Task: estimate the r²SCAN+rVV10 result for the band of the O-H stretch of hydrogen-bonded OH bonded to Hf and Si (one mode per cell) at the reacting site before the step O-H* + O-HfBr3* → (O)2HfBr2* + HBr (earlier: HfBr4 binds at O-H and loses Br as HBr) on a-SiO2 terminated by OH at an areal density of 4.1 nm⁻² (cell covering 1.5 square nanometres) (remark: such values missed their lab check in r2SCAN+rVV10; one small patch, and a learned potential made the glass).
Answer: harmonic wavenumber 3463 cm-1 and harmonic wavenumber with D in place of H 2521 cm-1